Within transition-state theory on r²SCAN+rVV10, the reaction Si-F + HCl → Si-Cl + HF of one molecule with one Si-F bond in amorphous silicon oxyfluoride (SiOF) whose F atomic fraction is 7% (represented by Si$_{36}$F$_{8}$O$_{68}$) (single representative bond, r = 1.58 Å, attacked Si: r(Si-F) = 1.58 Å, r(Si-O) = 1.60/1.60/1.62 Å, leaving F: bound to 1 Si) (remark: not checked against measurements; the glass is a bond-switching model; no tunnelling or back reaction) is found to have a log10 of the frequency factor in s⁻¹ at 900 °C, zero-point term included of 11.4.

Within transition-state theory on r²SCAN+rVV10, the reaction Si-O + HCl → Si-Cl + H-O of one molecule with one Si-O bond in methyl-terminated OSG (SiCOH) with Me/Si = 1.0 (Si$_{22}$C$_{22}$O$_{33}$H$_{66}$ cell) (scission of a representative 1.63 Å bond, with 3 O and 1 C around the attacked silicon and 2 Si subtending 133° at the leaving oxygen) (remark: not checked against measurements; the glass is a bond-switching model; rough, as the saddle's unstable mode wasn't resolved; no tunnelling or back reaction) is found to have a log10 of the frequency factor in s⁻¹ at 900 °C, zero-point term included of 11.8.